{"formula": "LaSnBi3", "sg": "#57", "xc": "r²SCAN+rVV10", "shortest Bi–Bi distance [Å]": 3.21, "shortest Sn–Bi bond length [Å]": 3.28, "shortest La–Bi bond length [Å]": 3.30}
{"formula": "LaPdAl4Ge2", "sg": "#166", "xc": "DFT-r2SCAN", "absorptive part ε2 of the interband dielectric function averaged from 800 to 2500 nm": 19}